* C<sub>6</sub>H<sub>9</sub>NO<sub>4</sub>S in P2<sub>1</sub>/c: HSE06+D3 computed energy gap 4.9 eV
* CaPdCuGa<sub>2</sub> in I-4m2, external pressure of 2.5 GPa: BLYP computed energy gap 0.0 eV
* LaPtPb2Si in I4mm, +1.2% uniaxial strain along [110]: HSE12 computed energy gap 0.0 eV
* Pb<sub>2</sub>Sb<sub>2</sub>Te<sub>3</sub>S<sub>2</sub> in Cm: r2SCAN meta-GGA computed energy gap 0.3 eV
* SrCu<sub>2</sub>O<sub>3</sub> in Pmmn, -1% uniaxial deformation along [001]: PBEsol+DMFT computed energy gap 1.2 eV
* L12 Fe<sub>3</sub>Ga in Pm-3m, +1.5% uniaxial deformation along [111]: HISS computed energy gap 0.0 eV
* lanthanum yttrium oxide (LaYO<sub>3</sub>) in R-3, (11-20) biaxial strain, ε = +0.75%: HSE06 hybrid DFT computed energy gap 5.5 eV
* Sn5CdSe6 in C2/m, on the lattice of Sn5GeSe6: HSE06 hybrid DFT computed energy gap 0.3 eV
* Pu<sub>3</sub>Pb in P4mm: HSE06 hybrid DFT computed energy gap 0.0 eV
* Sc<sub>2</sub>MnTeO<sub>8</sub> in Cmmm, AFM stacking of FM (010) layers: GGA-PBEsol computed energy gap 0.6 eV
* Hf<sub>2</sub>MoSiC<sub>4</sub> in P3m1, P3m1-ordered, unlike-pair fraction 10%: GGA-PBEsol computed energy gap 0.0 eV
* Bi<sub>2</sub>TeO<sub>6</sub> in Aea2, (001)-plane biaxial strain: +1.5%, cell clamped out of plane: GGA-PBEsol computed energy gap 1.2 eV
* La<sub>4</sub>Co<sub>2</sub>Cu in R-3m: GGA-PBEsol computed energy gap 0.0 eV
* Cs<sub>2</sub>Al<sub>2</sub>Se<sub>3</sub>S in Pm: HSE06 hybrid DFT computed energy gap 3.9 eV
* tungsten diselenide (WSe<sub>2</sub>) in P-6m2, shear strain of +5.4% between the [11-20] and [1-100] directions: HSE06 hybrid DFT computed energy gap 1.6 eV; vs observed: unstrained WSe2 (phase not stated): band gap 1.2 eV (multilayer, approximate)
* ZnIn<sub>2</sub>SnO<sub>6</sub> in R3: HSE06 hybrid DFT computed energy gap 3.0 eV
* stannite Cu<sub>2</sub>CdGeTe<sub>4</sub>, (001) biaxial strain, ε = +1.2%: B3LYP computed energy gap 0.9 eV
* Sr<sub>2</sub>RuCuZn<sub>6</sub> in C2/m, (001) biaxial strain, ε = +3%: HSE06 hybrid DFT computed energy gap 0.0 eV
* Rb<sub>5</sub>CuAs<sub>2</sub> in R-3m: HSE06 hybrid DFT computed energy gap 1.1 eV
* Mn<sub>5</sub>Cr in Cmmm: GGA-PBEsol computed energy gap 0.0 eV
* ScPdCu<sub>3</sub>Ni in R3m, (0001) biaxial strain, ε = +1%: r2SCAN meta-GGA computed energy gap 0.0 eV
* Sr<sub>3</sub>Ag<sub>2</sub>Zn<sub>2</sub>Sb<sub>4</sub> in P-3m1, shear strain of +2.25% between the [1-100] and [0001] directions: HSE06 hybrid DFT computed energy gap 0.0 eV
* C<sub>5</sub>H<sub>12</sub>N<sub>2</sub>S in P2<sub>1</sub>/c, external pressure of 2 GPa: HSEsol computed energy gap 5.1 eV
* Co<sub>2</sub>Ni<sub>2</sub>GeSi in P4/mmm: TASK computed energy gap 0.0 eV